DFT results

Calculations on p-type carriers in ZnCo2Se4 in Fd-3m, No. 227 with HSE06 + SOC yield a Seebeck coefficient at 600 K (doping 1e+18 per cm³) of 606 μV/K, a Seebeck coefficient at 600 K (doping 1e+19 per cm³) of 410 μV/K, a Seebeck coefficient at 600 K (doping 1e+20 per cm³) of 217 μV/K and a Seebeck coefficient at 600 K (doping 1e+21 per cm³) of 66 μV/K.
With r2SCAN + SOC, we obtain for n-type carriers in Zn2SnSiAs4 in I-42m, No. 121 (remark: The undoped crystal's own electrons and holes change the coefficient by 10 μV/K or more up to 10¹⁸ per cm³ at 600 K and up to 10¹⁹ at 900 K, and the second set's often at heavier doping and lower temperature too. Those values hang on the gap, and on giving electrons and holes the same relaxation time. r2SCAN usually makes a gap too narrow. HSE06 gives these bands a gap of 0.69 eV) a Seebeck coefficient at 600 K (doping 1e+18 per cm³) of -274 μV/K, a Seebeck coefficient at 600 K (doping 1e+19 per cm³) of -240 μV/K and a Seebeck coefficient at 600 K (doping 1e+20 per cm³) of -97 μV/K.
Calculations on n-type carriers in LaBiS3 in P2_1/m, No. 11 with r2SCAN + SOC (remark: The undoped crystal's own electrons and holes change the coefficient by 10 μV/K or more up to 10¹⁸ per cm³ at 900 K, and the second set's often at heavier doping and lower temperature too. Those values hang on the gap, and on giving electrons and holes the same relaxation time. r2SCAN usually makes a gap too narrow. HSE06 gives these bands a gap of 1.32 eV) yield a Seebeck coefficient at 600 K (doping 1e+18 per cm³) of -538 μV/K, a Seebeck coefficient at 600 K (doping 1e+19 per cm³) of -342 μV/K, a Seebeck coefficient at 600 K (doping 1e+20 per cm³) of -166 μV/K and a Seebeck coefficient at 600 K (doping 1e+21 per cm³) of -42 μV/K.
Calculations on n-type carriers in ZnAlBS4 in I-4, No. 82 with r2SCAN + SOC yield a Seebeck coefficient at 600 K (doping 1e+18 per cm³) of -567 μV/K, a Seebeck coefficient at 600 K (doping 1e+19 per cm³) of -374 μV/K, a Seebeck coefficient at 600 K (doping 1e+20 per cm³) of -210 μV/K and a Seebeck coefficient at 600 K (doping 1e+21 per cm³) of -87 μV/K.
Calculations on n-type carriers in Na2AgAs in Cmcm, No. 63 with r2SCAN + SOC (remark: The undoped crystal's own electrons and holes change the coefficient by 10 μV/K or more up to 10¹⁸ per cm³ at 900 K, and the second set's often at heavier doping and lower temperature too. Those values hang on the gap, and on giving electrons and holes the same relaxation time. r2SCAN usually makes a gap too narrow. HSE06 gives these bands a gap of 1.22 eV) yield a Seebeck coefficient at 600 K (doping 1e+18 per cm³) of -547 μV/K, a Seebeck coefficient at 600 K (doping 1e+19 per cm³) of -351 μV/K, a Seebeck coefficient at 600 K (doping 1e+20 per cm³) of -174 μV/K and a Seebeck coefficient at 600 K (doping 1e+21 per cm³) of -64 μV/K.
Calculations on holes in BaSrGaGeN in P21/m with HSE06 + SOC yield a Seebeck coefficient at 600 K (doping 1e+18 per cm³) of 256 μV/K, a Seebeck coefficient at 600 K (doping 1e+19 per cm³) of 337 μV/K, a Seebeck coefficient at 600 K (doping 1e+20 per cm³) of 165 μV/K and a Seebeck coefficient at 600 K (doping 1e+21 per cm³) of 31 μV/K.
Calculations on p-type carriers in Nb2Co2GaBi in I-42d, No. 122 with r2SCAN + SOC (remark: The undoped crystal's own electrons and holes change the coefficient by 10 μV/K or more up to 10¹⁹ per cm³ at 900 K, and the second set's often at heavier doping and lower temperature too. Those values hang on the gap, and on giving electrons and holes the same relaxation time. HSE06 gives these bands a gap of 1.25 eV) yield a Seebeck coefficient at 600 K (doping 1e+18 per cm³) of 781 μV/K, a Seebeck coefficient at 600 K (doping 1e+19 per cm³) of 583 μV/K, a Seebeck coefficient at 600 K (doping 1e+20 per cm³) of 389 μV/K and a Seebeck coefficient at 600 K (doping 1e+21 per cm³) of 211 μV/K.
Calculations on n-type carriers in BaCuAs in P-6m2, No. 187 with r2SCAN + SOC (remark: The undoped crystal's own electrons and holes change the coefficient by 10 μV/K or more up to 10¹⁹ per cm³ at 300 K, up to 10²⁰ at 600 K and up to 10²¹ at 900 K, and the second set's often at heavier doping and lower temperature too. Those values, of which some even have their sign reversed, hang on the gap, and on giving electrons and holes the same relaxation time. r2SCAN usually makes a gap too narrow. HSE06 gives these bands a gap of 0.55 eV) yield a Seebeck coefficient at 600 K (doping 1e+18 per cm³) of 104 μV/K, a Seebeck coefficient at 600 K (doping 1e+19 per cm³) of 82 μV/K, a Seebeck coefficient at 600 K (doping 1e+20 per cm³) of -177 μV/K and a Seebeck coefficient at 600 K (doping 1e+21 per cm³) of -222 μV/K.
Calculations on n-type carriers in Ba4PtTi2O10 in Cmce, No. 64 with r2SCAN + SOC yield a Seebeck coefficient at 600 K (doping 1e+18 per cm³) of -718 μV/K, a Seebeck coefficient at 600 K (doping 1e+19 per cm³) of -520 μV/K, a Seebeck coefficient at 600 K (doping 1e+20 per cm³) of -322 μV/K and a Seebeck coefficient at 600 K (doping 1e+21 per cm³) of -126 μV/K.
Calculations on n-type carriers in rock-salt lutetium monobismuthide in Fm-3m, No. 225 with r2SCAN + SOC (remark: The undoped crystal's own electrons and holes change the coefficient by 10 μV/K or more up to 10²¹ per cm³ at 300 K, up to 10²¹ at 600 K and up to 10²¹ at 900 K, and the second set's often at heavier doping and lower temperature too. Those values hang on the overlap, and on giving electrons and holes the same relaxation time. r2SCAN can close a real gap. HSE06 gives these bands no gap) yield a Seebeck coefficient at 600 K (doping 1e+18 per cm³) of -12 μV/K, a Seebeck coefficient at 600 K (doping 1e+19 per cm³) of -13 μV/K, a Seebeck coefficient at 600 K (doping 1e+20 per cm³) of -13 μV/K and a Seebeck coefficient at 600 K (doping 1e+21 per cm³) of -17 μV/K.
Calculations on p-type carriers in κ-aluminum(III) oxide with r2SCAN + SOC (remark: The holes are so heavy that they may hop rather than move in bands, which the calculation assumes) yield a Seebeck coefficient at 600 K (doping 1e+18 per cm³) of 843 μV/K, a Seebeck coefficient at 600 K (doping 1e+19 per cm³) of 644 μV/K, a Seebeck coefficient at 600 K (doping 1e+20 per cm³) of 446 μV/K and a Seebeck coefficient at 600 K (doping 1e+21 per cm³) of 246 μV/K.
Calculations on p-type carriers in Cu2CdSiSe2S2 in C2, No. 5 with r2SCAN + SOC (remark: The undoped crystal's own electrons and holes change the coefficient by 10 μV/K or more up to 10¹⁸ per cm³ at 900 K, and the second set's often at heavier doping and lower temperature too. Those values hang on the gap, and on giving electrons and holes the same relaxation time. r2SCAN usually makes a gap too narrow. HSE06 gives these bands a gap of 1.85 eV) yield a Seebeck coefficient at 600 K (doping 1e+18 per cm³) of 730 μV/K, a Seebeck coefficient at 600 K (doping 1e+19 per cm³) of 532 μV/K, a Seebeck coefficient at 600 K (doping 1e+20 per cm³) of 339 μV/K and a Seebeck coefficient at 600 K (doping 1e+21 per cm³) of 171 μV/K.